Simulation summary

hexagonal CaAu2In in P63/mmc, (10-10)-oriented surface, slab thickness = 12.2 Å by optB88-vdW -> work function 3.83 eV
RuRh2Co in P4/mmm, (110) surface, 7.5 Å film by DFT-LDA -> work function 5.33 eV